Computed values

LDA on r2SCAN+rVV10 geometries gives an isolated slab with 6 metal-atom layers built from bulk ferroelectric Pca21 HfO₂ in the (111) orientation (polar axis c, with 1 × (OH⁻ added on the positive face and H⁺ added on the negative face), doped with 1 Al for Hf and 1 interstitial H per 45 Å² cell, dopants in the middle layers) (remark: not checked against measurements; sensitive to the arrangement of H; its sign can depend on which middle layer the dopants took) a Δ[E_vac(+P face) − E_vac(−P face)] on doping of -0.20 eV.
r2SCAN+rVV10 gives a free-standing (001) film of 6 cation layers cut from polar orthorhombic (Pca21) Hf0.5Zr0.5O2 (polar axis c, Hf and Zr in alternate planes, 1×2 cell, with 2 × (OH⁻ added on the positive face and H⁺ added on the negative face), doped with 2 In for Hf and 1 O vacancy per 53 Å² cell, dopants in the outermost cation layer at the polarization's negative face) (remark: not checked against measurements; includes a lasting rearrangement of the host; sensitive to the arrangement of H) a Δ[E_vac(+P face) − E_vac(−P face)] on doping of -0.04 eV.
PBEsol on r2SCAN+rVV10 geometries gives an isolated slab with 6 metal-atom layers built from bulk ferroelectric Pca21 ZrO₂ in the (001) orientation (polar c axis, 1×2 cell, 2 OH⁻ on the P+ face and 2 H⁺ on the P− face, 2 Ga_Zr + 1 V_O per 53 Å² cell, Ga in the outermost cation layer of the P− face) (remark: not checked against measurements; sensitive to the arrangement of H) a Δ[E_vac(+P face) − E_vac(−P face)] on doping of 0.15 eV.
LDA on r2SCAN+rVV10 geometries predicts that an isolated slab with 6 metal-atom layers built from bulk ferroelectric Pca21 Hf₀.₅Zr₀.₅O₂ in the (111) orientation (polar axis c, Hf and Zr in alternate planes, with 1 × (OH⁻ added on the positive face and H⁺ added on the negative face), doped with 1 Ge for Hf per 45 Å² cell, dopants in the outermost cation layer at the polarization's positive face) (remark: not checked against measurements; sensitive to the arrangement of H) has a Δ[E_vac(+P face) − E_vac(−P face)] on doping of 1.07 eV.